Computed values

HCOOH* on N(CH3)2-precovered Mo(321), 3.6 N(CH3)2 nm⁻², 1.11 nm² cell by rev-vdW-DF2 => shortest bond from adsorbate O to surface Mo 2.16 Å, shortest bond from adsorbate C to surface Mo 2.21 Å, longest O-C bond length within the adsorbate 1.52 Å, C-H bond length within the adsorbate 1.11 Å, O-H bond length within the adsorbate 0.99 Å